Computed values

Compound & Space group & System & Functional & Remark & Result \\
\hline
tungsten mononitride & Pm$\bar{3}$m, No. 221 & boron trapped by the nitrogen vacancy, B next to 6 W, including the vacancy's formation, B taken from B2H6 with release of H2, removed N referred to the pure element & RPBE on rescaled r²SCAN geometries & not checked against measurements; a site further from the vacancy may bind it more & solution energy without ZPE correction 2.40 eV; solution energy with zero-point vibrational energy (ZPVE) evaluated at the r2SCAN level 2.11 eV \\
Ti$_2$AlN & P6$_3$/mmc, No. 194 & Pt interstitial ($\mathrm{Pt_{i}}$) & optB86b-vdW on r²SCAN geometries & not checked against measurements & solution energy of Pt relative to bulk Pt 0.28 eV \\
moly disilicide & I4/mmm, No. 139 & K-for-Si substitution ($\mathrm{K_{Si}}$) & DFT (r2SCAN) & not checked against measurements; may not be converged with the cell's size & dissolution energy of K with elemental bulk K and Si as reference states 6.57 eV \\
MoN & Pnma & Pt on Mo's site & optB86b-vdW on r²SCAN geometries & not checked against measurements; the perfect host can distort, which makes this less sure & dissolution energy of Pt with elemental bulk Pt and Mo as reference states 3.90 eV \\
titanium monosilicide & Pnma, No. 62 & Sc-for-Ti substitution ($\mathrm{Sc_{Ti}}$), rich limits set by the pure elements or spontaneous vacancies, ignoring other compounds & DFT (r2SCAN) & not checked against measurements & Sc impurity formation energy in the Ti-rich limit, referenced to bulk Sc 0.21 eV; Sc impurity formation energy in the Si-rich limit, referenced to bulk Sc -1.40 eV \\
interstitial Mo in amorphous As$_2$Se$_3$ & - & charge +4, Fermi level at mid-gap, mean over cells' lowest sites & DFT (r2SCAN) & not checked against measurements; a learned potential made the glass; the guest binds to a flaw of the glass in some cells & solution energy relative to bulk Mo 2.48 eV; solution energy relative to a free molybdenum atom -3.13 eV \\
interstitial V in amorphous MoN & - & relaxed from the largest voids, mean over sites & RPBE on r²SCAN geometries & not checked against measurements; a learned potential made the glass & solution energy relative to bulk V -0.75 eV \\
an extra Ta atom in amorphous Si3N4 & - & charge +4, Fermi level at mid-gap, mean over cells' lowest sites & PBEsol on r²SCAN geometries & not checked against measurements; a learned potential made the glass; the guest binds to a flaw of the glass in some cells; this method may prefer other sites & solution energy relative to bulk Ta 4.62 eV; solution energy relative to a free tantalum atom -4.31 eV \\
NbC & Fm-3m & interstitial Na & optB86b-vdW on r²SCAN geometries & not checked against measurements; it pushes an atom of C off its site & solution energy of Na relative to bulk Na 9.22 eV \\
tantalum(III) nitride & P$\bar{6}$m2, No. 187 & Os-for-N substitution ($\mathrm{Os_{N}}$) & RPBE on r²SCAN geometries & not checked against measurements; may not be converged with the cell's size & Os impurity formation energy, referenced to bulk Os and N$_2$ 10.87 eV \\
ditungsten nitride & I4$_1$/amd, No. 141 & Co-for-N substitution ($\mathrm{Co_{N}}$) & PBEsol on r²SCAN geometries & not checked against measurements; the host's order may not be its lowest & Co impurity formation energy, referenced to bulk Co and N$_2$ 4.08 eV \\
titanium trialuminide & I4/mmm, No. 139 & Bi-for-Ti substitution ($\mathrm{Bi_{Ti}}$), rich limits set by the pure elements or spontaneous vacancies, ignoring other compounds & RPBE on r²SCAN geometries & not checked against measurements & Bi impurity formation energy in the Ti-rich limit, referenced to bulk Bi 3.87 eV; Bi impurity formation energy in the Al-rich limit, referenced to bulk Bi 2.32 eV \\
interstitial Fe in amorphous Si$_3$N$_4$ & - & charge 0, mean over cells' lowest sites & r²SCAN+rVV10 on r²SCAN geometries & not checked against measurements; a learned potential made the glass; the guest binds to a flaw of the glass in some cells; charge or spin leaves the guest in some cells; an electronic state is unsure & solution energy relative to bulk Fe 1.30 eV; solution energy relative to a free iron atom -3.58 eV \\
dipalladium silicide & P$\bar{6}$2m, No. 189 & In-for-Si substitution ($\mathrm{In_{Si}}$), the lowest of the inequivalent sites, rich limits set by the pure elements or spontaneous vacancies, ignoring other compounds & RPBE on r²SCAN geometries & not checked against measurements & In impurity formation energy in the Pd-rich limit, referenced to bulk In -1.40 eV; In impurity formation energy in the Si-rich limit, referenced to bulk In 0.58 eV \\
interstitial Zn in amorphous W$_4$N & - & relaxed from the largest voids, mean over sites & DFT (r2SCAN) & not checked against measurements; a learned potential made the glass & solution energy relative to bulk Zn 0.85 eV \\
TiAlN$_2$ & I4$_1$/amd, No. 141 & sulfur trapped by the nitrogen vacancy, S next to 3 Al and 3 Ti and 2 N, including the vacancy's formation, S taken from H2S with release of H2, removed N referred to the pure element & r²SCAN+rVV10 on rescaled r²SCAN geometries & not checked against measurements & solution energy without ZPE correction 4.14 eV; solution energy with zero-point vibrational energy (ZPVE) evaluated at the r2SCAN level 4.08 eV \\
amorphous phase of La$_2$Si$_2$O$_7$ & - & one triplet O2 molecule, at one cell's lowest site, centred 1.63 Å from the nearest atom of the undisturbed glass, closest contact O to O 2.64 Å & rev-vdW-DF2 on r²SCAN+rVV10 geometries & not checked against measurements; a learned potential made the glass; bonds of the glass change; the search can miss sites where the gas takes an electron or reacts & incorporation energy relative to the isolated gas species (negative if bound) 0.57 eV \\
titanium disilicide & Cmcm, No. 63 & Mo-for-Si substitution ($\mathrm{Mo_{Si}}$), the lowest of the inequivalent sites & RPBE on r²SCAN geometries & not checked against measurements & dissolution energy of Mo with elemental bulk Mo and Si as reference states 1.24 eV \\
MoP & P-6m2 & interstitial In & optB86b-vdW on r²SCAN geometries & not checked against measurements; it pushes an atom of P off its site & solution energy of In relative to bulk In 7.64 eV \\
interstitial In in amorphous Ru$_{46}$W$_{28}$N$_{26}$ & - & relaxed from the largest voids, mean over sites & RPBE on r²SCAN geometries & not checked against measurements; a learned potential made the glass; an estimate, as the glass settled further at some sites & solution energy relative to bulk In 1.08 eV \\
interstitial Rh in amorphous Na$_2$Si$_2$O$_5$ & - & charge 0, mean over cells' lowest sites & HSE06 on r²SCAN geometries & not checked against measurements; a learned potential made the glass & solution energy relative to a free rhodium atom -1.61 eV \\
an extra Co atom in hydrogenated amorphous silicon carbonitride (SiCN:H) with 21% H & - & charge -1, Fermi level at mid-gap, mean over cells' lowest sites & r²SCAN+rVV10 on r²SCAN geometries & not checked against measurements; the glass is a bond-switching model; the guest binds to a flaw of the glass in some cells; the glass settled further in some cells & solution energy relative to bulk Co 0.98 eV; solution energy relative to a free cobalt atom -3.91 eV \\
amorphous phase of TiSi$_2$O$_6$ & - & one He atom, at one cell's lowest site, centred 3.04 Å from the nearest atom of the undisturbed glass, closest contact He to O 3.03 Å & r²SCAN+rVV10 & not checked against measurements; a learned potential made the glass & incorporation energy relative to the isolated gas species (negative if bound) -0.04 eV; vibrational zero-point contribution to the solution energy E$_{sol}$ 0.02 eV \\
zirconium(III) nitride & Fm$\bar{3}$m, No. 225 & Ge-for-Zr substitution ($\mathrm{Ge_{Zr}}$), rich limits set by the pure elements or spontaneous vacancies, ignoring other compounds & DFT (r2SCAN) & not checked against measurements & Ge impurity formation energy in the Zr-rich limit, referenced to bulk Ge 5.29 eV; Ge impurity formation energy in the N-rich limit, referenced to bulk Ge 3.08 eV \\
TiC & Fm-3m & Re on Ti's site, rich limits set by the pure elements or spontaneous vacancies, ignoring other compounds & optB86b-vdW on r²SCAN geometries & not checked against measurements & Re impurity formation energy in the Ti-rich limit, referenced to bulk Re 0.79 eV; Re impurity formation energy in the C-rich limit, referenced to bulk Re -0.07 eV \\
HfN & Fm-3m & I trapped at a vacancy of N, I next to 6 Hf and 12 N, including the vacancy's formation, I taken from I2 gas, removed N referred to the pure element & r²SCAN+rVV10 on rescaled r²SCAN geometries & not checked against measurements; the small cell strains the trapped impurity, raising its energy & solution energy without ZPE correction 11.79 eV; solution energy with zero-point vibrational energy (ZPVE) evaluated at the r2SCAN level 11.82 eV \\
platinum dialuminide & Fm$\bar{3}$m, No. 225 & Ge-for-Pt substitution ($\mathrm{Ge_{Pt}}$) & DFT (r2SCAN) & not checked against measurements & dissolution energy of Ge with elemental bulk Ge and Pt as reference states 2.06 eV \\
an extra Y atom in amorphous silicon oxycarbide with 9% C and no H & - & charge +3, Fermi level at mid-gap, mean over cells' lowest sites & DFT (r2SCAN) & not checked against measurements; the glass is a bond-switching model & solution energy relative to bulk Y -0.07 eV; solution energy relative to a free yttrium atom -4.18 eV \\
nickel monosilicide & Pnma, No. 62 & oxygen trapped by the silicon vacancy, O next to 1 Si and 3 Ni, including the vacancy's formation, O taken from O2 gas, removed Si referred to the pure element & PBEsol on rescaled r²SCAN geometries & not checked against measurements & solution energy without ZPE correction 1.07 eV; solution energy with zero-point vibrational energy (ZPVE) evaluated at the r2SCAN level 1.10 eV \\
RuTi & Pm$\bar{3}$m, No. 221 & Ir-for-Ti substitution ($\mathrm{Ir_{Ti}}$) & RPBE on r²SCAN geometries & not checked against measurements & dissolution energy of Ir with elemental bulk Ir and Ti as reference states 2.41 eV \\
zirconium boride & P6/mmm, No. 191 & Sn-for-B substitution ($\mathrm{Sn_{B}}$) & DFT (r2SCAN) & not checked against measurements; may not be converged with the cell's size & dissolution energy of Sn with elemental bulk Sn and B as reference states 6.88 eV \\
interstitial Co in amorphous TiSi$_2$O$_6$ & - & charge +2, Fermi level at mid-gap, mean over cells' lowest sites & HSE06 on r²SCAN geometries & not checked against measurements; a learned potential made the glass; the glass settled further in some cells & solution energy relative to a free cobalt atom -4.34 eV \\